α-cristobalite SiO2(101) with 4.9 single silanols per nm², loss peak (mostly the symmetric C-H stretch of CH3 bonded to Si) in the infrared difference spectrum (after less before, reacting groups only, field normal to the surface, 20 cm-1 line width) of the step O-SiMe3* + MgCp2 → O-Mg(C5H5)* + Si(C5H5)Me3 (earlier: SiMe3(NMe2) binds at O-H and loses NMe2 as HNMe2), 1.6 nm² cell
functional: r²SCAN+rVV10
remark: not checked against measurements; the product may have lower forms
infrared intensity lost (per cell, as that of one line of the same height): 2.1 km/mol